Computed values

SnPuNa2Se4 (P2/m) was studied in r2SCAN+rVV10, where its ΔH_f equals -1.27 eV/atom. C13H9CoNO5 (C2/c) was studied in r2SCAN+rVV10, where its magnetization M equals 0.10 μB/atom.